Simulation summary

compound  symmetry  system  functional  remark  result
alpha-cristobalite SiO2 (101) surface, single silanol coverage 4.9 /nm²  -  reaction O-HfI3* + NH3 → O-HfI2(NH2)* + HI (co-reactant's ligand exchange; following O-H* + HfI4 → O-HfI3* + HI; the grafted Hf is bonded to one O and one OH of the surface), periodic surface cell, 1.63 nm²  RPBE//r2SCAN+rVV10  r2SCAN+rVV10 missed its lab check on barriers; a lower path may exist  activation energy from the adsorbed state 1.76 eV; ΔE_TS with reactants at infinite separation as reference 1.04 eV; barrier for the back reaction of the adsorbed products 0.52 eV; overall energy barrier including desorption (largest rise from any state to a later one) 1.76 eV
W(110) with 3.5 Cl/nm² on the terrace  -  etch step *WCl3 + *Cl → WCl4(g) (the W is an adatom, and takes Cl from the terrace), 1.13 nm^2 surface supercell  RPBE//r2SCAN+rVV10  not checked against measurements; the open-shell product is less sure  reaction energy with the separated products as the final state 3.91 eV
aluminium (Al)  Fm-3m, no. 225  Mg_Al + O_i defect complex, 108-site supercell, pair separation 3.34 Å, 2 common host neighbors, O coordinated by 4 Al  PBEsol on rescaled r2SCAN geometries  not checked against measurements; takes r2SCAN's k-mesh correction, which is too large for this functional; may not be converged with the k-mesh  pair binding energy (positive when binding is favorable) -0.004 eV
amorphous Si3N4 with 4.3 NH2 and 4.3 NH per nm²  -  tetrakis(dimethylamido)hafnium adsorbed on a full inhibitor layer of butyltrihydroxysilane (bound by Si(nBu)(OH)3 + NH2* → SiC4H11O3* + NH3; 3.4 per nm²), less one molecule per cell,, 1.16 nm² cell  transition-state theory on rev-vdW-DF2//r2SCAN+rVV10  not checked against measurements; one patch of a glass that a learned potential made; the reference layer relaxed to a lower form; the slab has a lower form; with estimated vibrations  Arrhenius activation energy for molecular desorption (250 °C) 1.08 eV; log10 of the first-order rate constant for molecular desorption in s⁻¹ at 150 °C 6.2; log10 of the first-order rate constant for molecular desorption in s⁻¹ at 250 °C 8.6; log10 of the first-order rate constant for molecular desorption in s⁻¹ at 350 °C 10.3
the reaction HCO* → CH* + O* on Ru(10-15)  -  -  RPBE//rev-vdW-DF2  -  energy barrier for the surface reaction from the adsorbed initial state 0.48 eV
reaction Rh(Cp)* → Rh(cyclo[CCHCHCHCH])* + H* on Al/Rh-terminated RhAl(110)  -  -  RPBE//rev-vdW-DF2  this method puts whole depositions too far uphill  surface reaction energy ΔE, each adsorbate in its own cell 1.01 eV
180° domain wall on (100) in polar orthorhombic (Pca21) HfO2  -  tetragonal arrangement kept, polar layers translated by half a lattice period, biaxial strain -2% across the polar direction  HSE06 on r2SCAN+rVV10 geometries  not checked against measurements  calculated band gap E_g (of a single domain, on the supercell's k-mesh) 6.10 eV; calculated band gap E_g (with the walls, on the supercell's k-mesh) 6.02 eV; upward shift of the valence band top from its single-domain position 0.06 eV; change in conduction band minimum from the single-domain value -0.02 eV
reaction TaCp(CO)4(g) + 3/2 [AlCl3]2(g) + 5 H2(g) → Al3Ta(s) + CpH(g) + 4 CO(g) + 9 HCl(g)  -  -  rev-vdW-DF2  this method missed its lab check, putting depositions too far uphill  reaction energy (electronic) 13.67 eV; reaction free energy at 200 °C with each gas at 1 bar 8.88 eV; reaction free energy at 300 °C with each gas at 1 bar 7.93 eV; reaction free energy at 400 °C with each gas at 1 bar 6.99 eV